TaNb2 (I4/mmm, No. 139) / DFT (PBEsol) / density of states within about 0.2 eV of the Fermi level: 1.438 states/eV per atom / mean Fermi velocity: 4.701 10⁵ m/s
Mo3ReS4Se4 (Imm2, No. 44) / GFN1-xTB (tight binding) (remark: doubtful: it relaxed to a cell whose proportions differ from the given one's by over 8%) / density of states within about 0.4 eV of the Fermi level: 0.256 states/eV per atom
ScBiSb2Se6 (Cm, No. 8) / DFT-LDA / volume: 25.5 Å³/atom
Ga4Se3S (C2/m, No. 12), two-dimensional crystal, 1-layer slab / r2SCAN-L (remark: doubtful) / electron affinity: 3.55 eV
Pt3Ag4 (R3, No. 146), neutral Pt_Ag (site 1 of 2), cell size N_atoms = 28 / DFT-LDA / density of states within about 0.4 eV of the Fermi level: 0.715 states/eV per atom
L12 MnPt3 (Pm-3m), Pb substituting for Mn, 1 in 8 / PET-OMat-S (machine-learned potential) / substitution energy: 1.44 eV
Pb2Sn2SSe3 (R-3m, No. 166), neutral S_Se (next to 3 Pb and 3 Sn), 32-atom host supercell, chemical potentials taken from the elemental phases / DFT (r2SCAN) (remark: doubtful: the cells may differ in a second way, such as a distortion that only some of them made, so their differences needn't come from the stated change) / formation energy: 0.01 eV
FePd8Ni2 (C2/m) / N12 / density of states within about 0.4 eV of the Fermi level: 1.305 states/eV per atom / spin polarisation near the Fermi level: -43.68 % / largest spin moment on one atom: 3.133 μB
Ca5Mg4Al (P4/mmm, No. 123), neutral v_Al, 40-atom host supercell, chemical potentials taken from the elemental phases / PET-OMAD-S (machine-learned potential) / formation energy: 0.65 eV
Mg2Ga2S5 (P-3m1, No. 164), two-dimensional crystal, N = 2 layers / r2SCAN+rVV10 / hole mass (harmonic mean over directions): 0.602 m_e
D019 WIr3 / HSEsol / calculated band gap: 0.00 eV
tetragonal FeSi2, Co_Fe, 25% Co substitution / DFT (PBEsol) / density of states within about 0.4 eV of the Fermi level: 0.435 states/eV per atom / spin polarisation near the Fermi level: 6.91 % / net spin moment of the cell: 0.959 μB / largest spin moment on one atom: 0.411 μB
Sc2CoSiGe (C2/m, No. 12) / DFT (PBEsol) (remark: without LO-TO splitting) / highest zone-center phonon frequency: 418 cm-1
BaSr2CrF8 (P-1, No. 2) / PBEsol+SOC (remark: doubtful) / mean electron effective mass: 6.98 m_e
La3Ni8Sn (Cm) / DFT (r2SCAN) / lattice constant a: 8.846 Å / lattice constant b: 5.107 Å / lattice constant c: 8.858 Å
Ag2PdO2 (C2/m, No. 12) / MACE-MPA-0 (machine-learned potential) / formation energy: -0.29 eV/atom